Computed values

Compound  Case  Method  Remark  q_B(reacting O, TS) from Bader charge analysis [e]  q_B(reacting H, TS) from Bader charge analysis [e]  q_B(reacting Ru, TS) from Bader charge analysis [e]  q_B(reacting C, TS) from Bader charge analysis [e]
amorphous SiO2 with 4.1 OH per nm²  reaction O-H* + Ru(dmbd)(CO)3 → O-Ru(CO)3(dmbd·H)* (Ru(dmbd)(CO)3 = tricarbonyl(2,3-dimethylbutadiene)ruthenium) at a full inhibitor layer of acetic acid (bound by AcOH + OH* → C2H3O2* + H2O; 3.4 per nm²), 1.45 nm² cell  r²SCAN+rVV10  one patch of a glass that a learned potential made; the slab has a lower form  -1.46  0.46  1.05  -0.36